Computed values

cesium lithium barium chloride (CsLi<sub>2</sub>BaCl<sub>5</sub>) (space group #123) / r2SCAN+rVV10 / energy separation ΔE to the next valence band: 0.00 eV
CsCuBr<sub>2</sub>Cl (space group #139) / r2SCAN+rVV10 / energy separation ΔE to the next valence band: 0.44 eV
cesium potassium copper iodide (CsKCu<sub>2</sub>I<sub>4</sub>) (space group #23) / r2SCAN+rVV10 / energy separation ΔE to the next valence band: 0.19 eV
Mg<sub>2</sub>Zn<sub>3</sub>SeS<sub>4</sub> (space group #119) / DFT (r2SCAN) / energy separation ΔE to the next valence band: 0.00 eV
monoclinic Sr<sub>2</sub>ScSbO<sub>6</sub> / DFT (r2SCAN) / energy separation ΔE to the next valence band: 0.00 eV
LiZnF3 (space group R3c) / DFT (r2SCAN) / energy separation ΔE to the next valence band: 0.00 eV
CaAg2HgCl6 (space group R3) / r2SCAN+rVV10 / energy separation ΔE to the next valence band: 0.00 eV
potassium thallium silver iodide (KTlAg<sub>2</sub>I<sub>4</sub>) (space group #23) / r2SCAN+rVV10 / energy separation ΔE to the next valence band: 0.46 eV
cesium sodium bismuth arsenide (Cs<sub>4</sub>Na<sub>2</sub>BiAs) (space group #187) / r2SCAN+rVV10 / energy separation ΔE to the next valence band: 0.00 eV
K<sub>3</sub>NbO<sub>3</sub>S (space group #11) / DFT (r2SCAN) / energy separation ΔE to the next valence band: 0.00 eV
barium lanthanum chloride (BaLaCl<sub>5</sub>) (space group #15) / r2SCAN+rVV10 / energy separation ΔE to the next valence band: 0.21 eV
cesium potassium fluoride (CsK<sub>5</sub>F<sub>6</sub>) (space group #12) / DFT (r2SCAN) / energy separation ΔE to the next valence band: 0.00 eV